Computed values

compound	case	functional	remark	harmonic wavenumber (intensity-weighted mean) [cm-1]
Si(100)-(2×1), with one OH and one H on each dimer, and every OH on the same side of the row	band of the bend of SiH bonded to three Si (4 modes per cell) at the reacting site after the step O-H* + MoO2Cl2 → O-MoO2Cl* + HCl, 1.2 nm² cell	rev-vdW-DF2	the product may have lower forms	589
α-cristobalite SiO2(101) slab bearing 4.9 single silanols (≡Si-OH) per square nanometer of surface	band of the antisymmetric deformation of CH3 bonded to N (the higher in wavenumber of 2 such; 3 modes per cell) at the reacting site after the step O-Hf(C5H5)(NMe2)2* → O-HfH(C5H5)(NMe2)* + MeN=CH2 (earlier: HfCp(NMe2)3 binds at O-H and loses NMe2 as HNMe2), 1.6 nm² cell	DFT-PBEsol	such values missed their lab check in r2SCAN+rVV10; the product may have lower forms	1423